DFT results

r2SCAN gives Zr₂GaC (space group R3m, #160) a formation enthalpy of -0.8 eV per atom.
AM05 predicts that Nb₂Ni₃Co (space group R3̄m, #166) (remark: doubtful: it includes the strain energy of another functional's geometry) has a formation enthalpy of -0.2 eV per atom.
PBEsol gives LaSbAs (space group P-6m2) a formation enthalpy of -0.7 eV per atom.
HSE06 predicts that LaC (space group I-43m) (remark: doubtful: it includes the strain energy of another functional's geometry) has a formation enthalpy of 0.7 eV per atom.